Calculations on boron replacing silicon neighboring oxygen on the nitrogen site in sinoite (Si<sub>2</sub>N<sub>2</sub>O) (charge +1, spin 1/2, about C1 symmetry, nucleus: Si with 1 O at 1.60 Å and 3 N at 1.69 to 1.82 Å, 1.82 Å from the atom with the most spin) with HSE06 (remark: the isotropic part lacks core polarization) yield an isotropic ²⁹Si hyperfine coupling a of 24.6 MHz and an axial ²⁹Si hyperfine coupling b (A∥ = a + 2b) of 0.33 MHz.
With HSE06, we obtain for chlorine replacing carbon neighboring vanadium replacing silicon in 4H-SiC (4H polytype, charge 0, spin 1, on the quasi-cubic site of C and the quasi-cubic site of Si, about Cs symmetry, nucleus: Si with 4 C at 1.84 to 1.90 Å, 3.16 Å from the atom with the most spin, mean of 4 alike) (remark: the isotropic part lacks core polarization) an isotropic ²⁹Si hyperfine coupling a of -5.67 MHz and an axial ²⁹Si hyperfine coupling b (A∥ = a + 2b) of -0.55 MHz.
Calculations on technetium replacing silicon in beta-Si<sub>3</sub>N<sub>4</sub> (charge -2, spin 1/2, about C1 symmetry, nucleus: Si with 4 N at 1.65 to 1.77 Å, 3.06 Å from the atom with the most spin) with DD-PBE0 on HSE06 geometries (remark: the isotropic part lacks core polarization) yield an isotropic ²⁹Si hyperfine coupling a of -40.1 MHz and an axial ²⁹Si hyperfine coupling b (A∥ = a + 2b) of -1.67 MHz.
Calculations on Re on Si's site in alpha-quartz SiO2 in P3221 (charge +1, spin 1, about C2 symmetry, nucleus: Si with 4 O at 1.59 to 1.66 Å, 3.24 Å from the atom with the most spin, mean of 2 alike) with r2SCAN on HSE06 geometries (remark: the isotropic part lacks core polarization) yield an isotropic ²⁹Si hyperfine coupling a of -8.78 MHz and an axial ²⁹Si hyperfine coupling b (A∥ = a + 2b) of -1.05 MHz.
Calculations on In on Si's site next to interstitial Ni in diamond cubic Si in Fd-3m (charge 0, spin 1/2, about Cs symmetry, nucleus: Si with 4 Si at 2.36 Å, 5.89 Å from the atom with the most spin, mean of 2 alike) with r2SCAN on HSE06 geometries (remark: the isotropic part lacks core polarization) yield an isotropic ²⁹Si hyperfine coupling a of -17.6 MHz and an axial ²⁹Si hyperfine coupling b (A∥ = a + 2b) of -2.97 MHz.
Calculations on Y on Si's site in zinc-blende SiGe in F-43m (an ordered alloy, charge 0, spin 1/2, about Cs symmetry, nucleus: Si with 4 Ge at 2.37 to 2.42 Å, 2.37 Å from the atom with the most spin, mean of 2 alike) with HSE06 (remark: sensitive to the k-mesh; the isotropic part lacks core polarization) yield an isotropic ²⁹Si hyperfine coupling a of -17.0 MHz and an axial ²⁹Si hyperfine coupling b (A∥ = a + 2b) of -2.46 MHz.